## YPtSb [F-43m]
r2SCAN results
isochoric specific heat at 298 K: 0.178 J/(g K)

## ordered ZnTe0.5Se0.5 [I-42d]
r²SCAN+rVV10 results
thermal expansion at 300 K (a): 7.3 ppm/K
thermal expansion at 300 K (b): 7.3 ppm/K
thermal expansion at 300 K (c): 8.4 ppm/K

## Ba2O6SbTb [Fm-3m], n-type conduction
HSE06 results
highest power factor over relaxation time (with a coefficient of at least 100 microvolt per K, 300 K): 2.5 ×10¹⁰ W/(m K² s)
highest power factor over relaxation time (with a coefficient of at least 100 microvolt per K, 600 K): 8.0 ×10¹⁰ W/(m K² s)

## Tb3Si2S8I [C2/c]
r2SCAN results
highest phonon frequency: 584 cm-1
highest longitudinal phonon frequency at gamma: 584 cm-1
mean phonon frequency: 228 cm-1
Debye temperature of the mean phonon frequency: 437 K
widest phonon gap: 104 cm-1
zero point energy: 42.3 meV/atom

## Li2NbO3 [C2/m]
r²SCAN + spin-orbit coupling results
remark: The undoped crystal's own electrons and holes change the coefficient by 10 μV/K or more up to 10¹⁸ per cm³ at 600 K and up to 10¹⁹ at 900 K, and the second set's often at heavier doping and lower temperature too. Those values hang on the gap, and on giving electrons and holes the same relaxation time. r2SCAN usually makes a gap too narrow. HSE06 gives these bands a gap of 1.64 eV
undoped Seebeck coefficient (600 K): -31 μV/K
undoped Seebeck coefficient (900 K): -16 μV/K

## Mg2Rh4GaSn [P4/mmm]
r2SCAN results
highest phonon energy: 42 meV

## Ag2B2S3Se [C2], hole-type charge carriers
r²SCAN + spin-orbit coupling results
Seebeck coefficient at 900 K (doping 1e+18 per cm³): 785 μV/K
Seebeck coefficient at 900 K (doping 1e+19 per cm³): 586 μV/K
Seebeck coefficient at 900 K (doping 1e+20 per cm³): 391 μV/K
Seebeck coefficient at 900 K (doping 1e+21 per cm³): 207 μV/K

## Li4NbO12Ta3 [R3]
r2SCAN results
Frohlich coupling (hole): 4.8
Frohlich coupling (electron): 3.4